Calculated properties

We ran r²SCAN+rVV10 on a loss peak (mostly the O-H stretch of OH bonded to two Zr) in the infrared difference spectrum (after less before, reacting groups only, field normal to the surface, 20 cm-1 line width) of the step O-H* + HfCl4 → O-HfCl3* + HCl on hydroxylated (001) surface of monoclinic ZrO₂ with 7.5 bridging OH groups per nm² (1.1 nm² cell) (remark: such values missed their lab check in r2SCAN+rVV10; the product may have lower forms) and found that its harmonic wavenumber is 3813 cm-1.
When a freestanding 1.1 nm thick membrane with (100) surface orientation, made of CoSi in P2₁3 (20 atomic layers, both faces Co/Si-terminated and cut 0.87 Å above the next Co/Si layer, with 5.2 N atoms/nm² adsorbed in an ordered layer on the top face) is calculated with DFT (r2SCAN) (remark: magnetic here, unlike the bulk, perhaps spuriously; the adsorbed layer is unstable against desorbing as molecules), the relaxed interlayer spacing (layers 1 and 2 from the top, negative as they have swapped) is -0.024 Å, the relaxed interlayer spacing (layers 2 and 3 from the top) is 0.449 Å and the relaxed interlayer spacing (layers 3 and 4 from the top) is 0.469 Å.
When an O atom (bonded to H and C; donating an H bond to N) of intact adsorbed HCOOH on bare GaN(10-10) (coverage 1.01 per nm²) is calculated with r²SCAN+rVV10 (remark: at best metastable, as a reacted form is lower), the bond length O-H is 0.98 Å, the bond length O-C is 1.40 Å, the hydrogen-bond length from H to its acceptor (donated to N) is 2.17 Å and the height above the adsorbate-free surface's top heavy atom is 2.0 Å.
We ran rev-vdW-DF2 on the reaction CH3CH2I* → C2H5* + I* on Ru(0001) precovered with 1.3 cod per nm² (1.59 nm² cell, cod: 1,5-cyclooctadiene) (remark: further bonds break past the saddle) and found that its C-I distance in the transition state (breaking bond) is 2.77 Å, its magnitude of the transition state's imaginary frequency (rigid slab) is 83 cm-1, its net Bader charge on the adsorbate in the transition state is -0.16 e and its zero-point correction to the forward barrier is -0.09 eV.
We ran DLPNO-CCSD(T)/CBS//B3LYP-D4 plus ωB97M-V/SMD solvation on the aqueous reaction H3PO4 + Sn(OH)(OSnOH) → P(O)(OH)2(OSnOH) + Sn(OH)2 (undissociated molecules at 1 mol/L in pure water, no explicit solvent) (remark: checked against only a few measurements) and found that its Gibbs energy of reaction at 25 °C is -42.4 kJ/mol.
When gaseous AlCl(OEt) (name: chloro(ethoxo)aluminium) is calculated with binary-encounter-Bethe (BEB) theory on G0W0 levels//ωB97X-D3(BJ) (remark: not checked against measurements), the electron energy at the peak of the ionization cross section is 71 eV.
We ran r²SCAN on r²SCAN+rVV10 geometries on an isolated slab of 6 cation layers cleaved from bulk rutile TiO₂ (P42/mnm) along the (110) plane (2×1 cell, bare, doped with 1 Y for Ti and 1 interstitial H per 38 Å² cell, dopants in the second cation layer) (remark: not checked against measurements) and found that its solution energy (taking up bixbyite Y2O3 and H2O and giving off rutile TiO2) is 0.626 eV per Y and its change on doping in the vacuum-level step (face near the dopants minus far face) is 0.20 eV.
We ran r²SCAN molecular dynamics on the recoil ejection of InF from the surface of fluorinated bixbyite In2O3(111), with 10.1 F per nm² (kick along the outward normal to the group InF as a whole with ligands that it shared with its neighbours, which has 2 In-O, 3 In-F and 1 F-In bonds to the surface and whose In lies 1.32 Å below the highest atom, 1.78 nm² cell at 0 K, one trajectory after a recoil of 11.77 eV, the departing fragment being the kicked atoms with any ligands that hung on them, less any that have broken away) and found that its kinetic energy of the departing fragment along the normal (at 120.39 fs) is 2.05 eV, its kinetic energy of the departing fragment along the normal (at 155.01 fs) is 1.55 eV and its kinetic energy of the departing fragment along the normal (at 189.98 fs) is 1.28 eV.
We ran rev-vdW-DF2 on an ordered monolayer of C6H6O (R-OH → RO* + ½ H2, R = phenyl) on clean W(110) (4.04 molecules per nm², 2 per cell) (remark: a ring has leant over, and binds through its carbons) and found that its mean number of bonds to the surface is 6 per molecule, its mean bond length from the molecule's O to the surface's W is 2.00 Å and its mean bond length from the molecule's C to the surface's W is 2.47 Å.
When a Si atom (bonded to 3 H and N, and to 2 Mo of the surface) of intact adsorbed SiH3(NMe2) on clean Mo(110) (coverage 0.89 per nm²) is calculated with r²SCAN on r²SCAN+rVV10 geometries (remark: at best metastable, as a reacted form is lower), the Bader charge of Si (ground state) is 1.83 e, the Bader charge of Si (with the core hole, counting its charge) is 0.92 e and the adsorbate's gain of Bader electrons with the core hole (which overstates the charge transfer) is 0.96.
We ran LDA on r²SCAN+rVV10 geometries on a free-standing (100) film of 8 cation layers cut from rock salt (Fm-3m) ZnO (2×2 cell, with 4 H2O taken up on each face per 36 Å² cell) (remark: not checked against measurements) and found that its energy relative to the bulk wurtzite (P63mc) phase and free H2O at 0 K is 56.8 meV per cation and its energy of the crystal that it was cut from relative to the bulk wurtzite (P63mc) phase is 216.6 meV per cation.
We ran HSE06 on r²SCAN geometries on an O atom (bonded to 3 In and 1 Zn; 3.17 Å from the defect) at an O vacancy holding one H (charge +1; as H on metal; the missing O was bonded to 3 In and 1 Zn; nearest metals In at 2.0 Å, Zn at 2.3 Å, In at 2.4 Å, In at 2.5 Å and Zn at 2.8 Å) in amorphous 2:1:3 indium-gallium-zinc oxide (remark: such values missed their lab check; a learned potential made the glass) and found that its quadrupole coupling C_Q of ¹⁷O is 2.84 MHz.